Calculated properties

Co₉NbTa₂ (space group P-3m1, trigonal), +1% biaxial strain in the (10-10) plane / PET-MAD-S 1.6 (machine-learned potential) / energy relative to the unstrained cell: 3.426 meV/atom / mean in-plane stress, positive in tension: 4.708 GPa
HZO (space group P-4m2, tetragonal), +1.6% biaxial strain in the (001) plane / r2SCAN / energy relative to the unstrained cell: 10.05 meV/atom / mean in-plane stress, positive in tension: 9.101 GPa
NiLaSi (space group I4₁md, tetragonal), -2% biaxial strain in the (001) plane / MACE-MPA-0 (machine-learned potential) / energy relative to the unstrained cell: 4.900 meV/atom / mean in-plane stress, positive in tension: -1.906 GPa
rock-salt rubidium fluoride (space group Fm-3m, cubic), -1% biaxial strain in the (110) plane / RPBE+D3 / energy relative to the unstrained cell: 0.887 meV/atom / mean in-plane stress, positive in tension: -0.401 GPa
TiSiO4 (space group Cmmm), +1.6% biaxial strain in the (001) plane / PBE / energy relative to the unstrained cell: 5.378 meV/atom / mean in-plane stress, positive in tension: 5.935 GPa
VRb₄S₄ (space group P-43m, cubic), -2% biaxial strain in the (110) plane / MACE-MPA-0 (machine-learned potential) / energy relative to the unstrained cell: 1.570 meV/atom / mean in-plane stress, positive in tension: -0.454 GPa
AlGaNi₈Y₂ (space group Cmmm, orthorhombic), +1% biaxial strain in the (010) plane, other dimensions held / PET-OMat-S (machine-learned potential) / energy relative to the unstrained cell: 2.904 meV/atom / mean in-plane stress, positive in tension: 3.204 GPa
B2 CoAl (space group Pm-3m), +1% biaxial strain in the (001) plane, other dimensions held / CHGNet 0.3.0 (machine-learned potential) / energy relative to the unstrained cell: 2.609 meV/atom / mean in-plane stress, positive in tension: 3.651 GPa
beta-lithium sulfate, -3% uniaxial strain along [010], other dimensions held / RPBE / energy relative to the unstrained cell: 2.422 meV/atom / uniaxial stress, positive in tension: -2.014 GPa
cubic rubidium hexafluorosilicate, -0.5% uniaxial strain along [001] / PBE / energy relative to the unstrained cell: -0.021 meV/atom / uniaxial stress, positive in tension: -0.101 GPa
zirconia (space group Pca2₁, orthorhombic), -0.5% biaxial strain in the (001) plane / rigid-ion Morse (force field) / energy relative to the unstrained cell: 1.116 meV/atom / mean in-plane stress, positive in tension: -3.171 GPa
tetragonal lithium indium oxide, -1.2% biaxial strain in the (001) plane / PET-OMAD-S (machine-learned potential) / energy relative to the unstrained cell: 2.371 meV/atom / mean in-plane stress, positive in tension: -2.875 GPa
HfZr2TaSe8 (space group C2/m), +2.4% shear strain between [001] and [010] / r2SCAN+D3(BJ) / energy relative to the unstrained cell: 2.151 meV/atom / shear stress: 1.190 GPa
PdNi₃Mn₄ (space group Im-3m, cubic), +1% biaxial strain in the (111) plane / SevenNet-0 (machine-learned potential) / energy relative to the unstrained cell: 1.993 meV/atom / mean in-plane stress, positive in tension: 2.353 GPa
TaNbO5 (space group Pm), -2.25% uniaxial strain along [100], other dimensions held / PBE / energy relative to the unstrained cell: 8.158 meV/atom / uniaxial stress, positive in tension: -7.965 GPa
GeSi5N8 (space group Pm), +1.5% uniaxial strain along [010] / GFN1-xTB (tight binding) / energy relative to the unstrained cell: 2.483 meV/atom / uniaxial stress, positive in tension: 4.559 GPa
VTiSi₄ (space group F222, orthorhombic), -1% biaxial strain in the (100) plane / PET-OMAD-S (machine-learned potential) / energy relative to the unstrained cell: 3.367 meV/atom / mean in-plane stress, positive in tension: -4.101 GPa
LiC (space group Immm, orthorhombic), -1.5% uniaxial strain along [001] / PBE / energy relative to the unstrained cell: 0.980 meV/atom / uniaxial stress, positive in tension: -1.241 GPa
cubic barium titanate, +2.4% biaxial strain in the (001) plane, other dimensions held / CHGNet 0.3.0 (machine-learned potential) / energy relative to the unstrained cell: 16.55 meV/atom / mean in-plane stress, positive in tension: 7.979 GPa
CuAu-ordered AlGaAs2 (space group P-4m2), +3% biaxial strain in the (110) plane / GFN1-xTB (tight binding) / energy relative to the unstrained cell: 9.554 meV/atom / mean in-plane stress, positive in tension: 2.097 GPa
ZnCd₂S₂Se (space group Imm2, orthorhombic), +3% uniaxial strain along [100] / PET-OMat-S (machine-learned potential) / energy relative to the unstrained cell: 3.831 meV/atom / uniaxial stress, positive in tension: 1.614 GPa
gallium oxide (space group R-3, rhombohedral), +2.4% uniaxial strain along [0001] / PBEsol / energy relative to the unstrained cell: 3.997 meV/atom / uniaxial stress, positive in tension: 5.310 GPa
GeSi₉ (space group Imm2, orthorhombic), +6.75% shear strain between [100] and [001] / PET-OMAD-S (machine-learned potential) / energy relative to the unstrained cell: 17.81 meV/atom / shear stress: 4.104 GPa
SnPbS₂, 2D form, -0.75% biaxial strain in its plane / PET-MAD-S 1.6 (machine-learned potential) / energy relative to the unstrained cell: 0.780 meV/atom / mean in-plane stress, positive in tension: -0.381 N/m